We ran r2SCAN+rVV10 on a slab model of the orthorhombic Pbcn HfO<sub>2</sub> (011) surface (free-standing, 8 cation layers) (clean slab, indexed to a 4.9 × 5.7 × 5.2 Å bulk cell) (remark: not checked against measurements) and found that its effective CN in cation plane 1, numbered from the surface inward and averaged over both faces is 4.5, its effective CN in cation plane 2, numbered from the surface inward and averaged over both faces is 5.6, its effective CN in cation plane 3, numbered from the surface inward and averaged over both faces is 5.9 and its effective CN in cation plane 4, numbered from the surface inward and averaged over both faces is 5.8.
We ran r2SCAN+rVV10 on a freestanding (-101)-oriented monoclinic ZrO<sub>2</sub> (P21/c) thin film with a thickness of 12 cation layers (clean surface) (remark: not checked against measurements) and found that its effective CN in cation plane 1, numbered from the surface inward and averaged over both faces is 4.8, its effective CN in cation plane 2, numbered from the surface inward and averaged over both faces is 6.8, its effective CN in cation plane 3, numbered from the surface inward and averaged over both faces is 6.9, its effective CN in cation plane 4, numbered from the surface inward and averaged over both faces is 6.8, its effective CN in cation plane 5, numbered from the surface inward and averaged over both faces is 6.8 and its effective CN in cation plane 6, numbered from the surface inward and averaged over both faces is 6.7.
We ran r2SCAN+rVV10 on a vacuum-separated Hf<sub>0.5</sub>Zr<sub>0.5</sub>O<sub>2</sub> (110) slab containing 8 cation planes and constructed from the non-centrosymmetric orthorhombic structure (space group Pca2_1) (polar axis [001], Hf planes alternating with Zr planes, NH-for-O substitution at a coverage of 1 per 37 Å² on each surface) (remark: not checked against measurements) and found that its effective CN in cation plane 1, numbered from the surface inward and averaged over both faces is 5.3, its effective CN in cation plane 2, numbered from the surface inward and averaged over both faces is 6.5, its effective CN in cation plane 3, numbered from the surface inward and averaged over both faces is 6.9 and its effective CN in cation plane 4, numbered from the surface inward and averaged over both faces is 6.8.